When Y₃RuIn₃Ge₂ (P-62m) is calculated with GGA-PBEsol, the energy of formation is -0.67 eV/atom. We ran HSE06 hybrid DFT on HfTiCu3 (P4/nmm) (remark: doubtful: it includes the strain energy of another functional's geometry) and found that its energy of formation is -0.10 eV/atom. We ran SOGGA on Ga₆As₃P₂Sb (Cm) (remark: doubtful: it includes the strain energy of another functional's geometry) and found that its energy of formation is -0.12 eV/atom. When MgMoF₆ (C2/m) is calculated with rVV10, the energy of formation is -2.95 eV/atom. When RhPdAs (P-62m) is calculated with r2SCAN meta-GGA, the energy of formation is -0.49 eV/atom. When In3AsSb2 (Cmc21) is calculated with r2SCAN meta-GGA, the energy of formation is -0.07 eV/atom. We ran mBEEF on HfBiTe (R-3m) (remark: doubtful: it includes the strain energy of another functional's geometry) and found that its energy of formation is -0.42 eV/atom. When ordered Nb₂WSi₀.₅Ge₁.₅ (Amm2) is calculated with HSE06 hybrid DFT, the energy of formation is -0.36 eV/atom. When In₇N₃P₃As (Cm) is calculated with PET-MAD-S 1.6 (machine-learned potential), the energy of formation is -0.16 eV/atom. When Mg₄AuZn₃ (R-3m) is calculated with BEEF-vdW (remark: doubtful: it includes the strain energy of another functional's geometry), the energy of formation is -0.21 eV/atom. We ran r2SCAN meta-GGA on InBiO2 (R-3m) and found that its energy of formation is -1.36 eV/atom. We ran r2SCAN meta-GGA on a two-dimensional crystal of BiAsSe₃ (R3m) (1 layer) (remark: doubtful: it includes the strain energy of another functional's geometry) and found that its energy of formation is -0.20 eV/atom.